{"formula": "Cs2KLi2I5", "sg": "#12", "xc": "r2SCAN", "volume per atom [Å³/atom]": 41.8}
{"formula": "Hg3As4O12Cl2", "sg": "#2", "xc": "r²SCAN+rVV10", "compression modulus [GPa]": 44}
{"formula": "Ca2SnS4", "sg": "Fddd", "xc": "r²SCAN+rVV10", "ΔHf [eV per atom]": -1.55}
{"formula": "ZrNb3Fe8", "sg": "#156", "case": "(10-10)-oriented surface", "xc": "PBEsol", "surface formation energy [J/m²]": 2.99}